K2LiReO4 [I-4, tetragonal] / r2SCAN shifted to the HSE06 gap / index of refraction at 589 nm for light polarized perpendicular to the c-axis: 1.98 / refractive index at 589 nm for light polarized along c: 1.89
Mn6CoRh [P4/mmm, tetragonal] / r2SCAN meta-GGA / reflectivity (450 nm): 57 % / reflectivity (550 nm): 60 % / reflectivity (633 nm): 62 % / reflectivity (650 nm): 62 %